CO2 [P42/mnm]
functional: DFT-LDA
formation energy: -0.34 eV/atom

RuCo4NiGa2 [R-3m]
functional: r2SCAN meta-GGA
formation energy: -0.11 eV/atom

Hf3VFe4 [P4/mmm, No. 123]
functional: r2SCAN meta-GGA
remark: doubtful
formation energy: -0.08 eV/atom

Cd2SnPbP3Sb [P1, No. 1]
functional: r2SCAN meta-GGA
formation energy: -0.05 eV/atom

TiRhCoGa [I-4m2, No. 119]
functional: DFT (PBEsol)
formation energy: -0.69 eV/atom

Ga5AlN3As3 [P3m1, No. 156]
functional: SevenNet-0 (machine-learned potential)
formation energy: -0.13 eV/atom

Ag2AlGaSe4 [I-4]
functional: DFT (PBEsol)
formation energy: -0.49 eV/atom

IrCo4Rh2 [R3m, No. 160]
functional: MACE-MPA-0 (machine-learned potential)
formation energy: 0.08 eV/atom

CoNi3 [I4/mmm, No. 139]
functional: HSE06 hybrid DFT
remark: doubtful: it includes the strain energy of another functional's geometry
formation energy: -0.09 eV/atom

AuPbBi [Fddd, No. 70]
functional: DFT (PBEsol)
formation energy: -0.05 eV/atom

Sb2SSe2 [R3m, No. 160]
functional: r²SCAN+rVV10
remark: doubtful: it includes the strain energy of another functional's geometry
formation energy: -0.27 eV/atom

YZrSbO6 [P-31c, No. 163]
functional: DFT-LDA
remark: doubtful: it includes the strain energy of another functional's geometry
formation energy: -3.06 eV/atom

Sc4SiGeTe2 [P2/m, No. 10]
functional: SCAN
remark: doubtful: it includes the strain energy of another functional's geometry
formation energy: -1.09 eV/atom

Sc2Se2Te [R3m, No. 160]
functional: rVV10
formation energy: -1.47 eV/atom

NaLiMoO4 [I-4, No. 82]
functional: RPA@r²SCAN
formation energy: -2.11 eV/atom

Ba3TaO6 [C2/m, No. 12]
functional: r2SCAN meta-GGA
formation energy: -2.95 eV/atom

Sr2Cu2SiGe3 [Amm2]
functional: HSE06 hybrid DFT
remark: doubtful: it includes the strain energy of another functional's geometry
formation energy: -0.39 eV/atom

NiAg2Cu2Al5 [Cm, No. 8]
functional: r²SCAN+rVV10
formation energy: -0.19 eV/atom

LaSnSbO6 [P-31m]
functional: LAK
remark: doubtful: it includes the strain energy of another functional's geometry
formation energy: -2.46 eV/atom

ordered Sn0.5Ge0.5 [F-43m, No. 216]
functional: AM05
remark: doubtful: it includes the strain energy of another functional's geometry
formation energy: 0.03 eV/atom

Mg2LuTaO6 [R3, No. 146]
functional: r²SCAN+rVV10
remark: doubtful: it includes the strain energy of another functional's geometry
formation energy: -3.36 eV/atom

Ti3SnO [Pm-3m]
functional: SevenNet-0 (machine-learned potential)
formation energy: -1.34 eV/atom

VNi2 [I4/mmm, No. 139]
functional: HSE06 hybrid DFT
formation energy: -0.14 eV/atom

ordered Bi2Se0.5Te2.5 [Imm2, No. 44]
functional: DFT (PBEsol)
formation energy: -0.09 eV/atom